1. ZB GaAs, N_As-Sn_Ga, charge 0, spin 1/2, about C3v symmetry, nucleus: As with 4 Ga at 2.46 Å, 8.27 Å from the atom with the most spin, mean of 3 alike: HSE06 arsenic-75 quadrupolar coupling constant C_Q 3.17 MHz, asymmetry of the EFG tensor 0.57, net unpaired spin inside the atomic Voronoi polyhedron 0.016 electrons, spin-up minus spin-down s occupation in the atom's PAW sphere 0.003 electrons, p-orbital spin population in the atom's PAW sphere 0.007 electrons